| formula | space group | system | method | DOS within ~0.2 eV of E$_{F}$ [states/eV per atom] | mean carrier speed at the Fermi energy [10⁵ m/s] | strain-induced change in total energy [meV atom⁻¹] | average in-plane stress (σ$_{xx}$ + σ$_{yy}$)/2 (tensile > 0) [GPa] |
|---|---|---|---|---|---|---|---|
| rock-salt ScSe | Fm-3m | -4.5% biaxial strain in the (111) plane | DFT (r2SCAN) | 0.543 | 6.633 | 30.53 | -5.474 |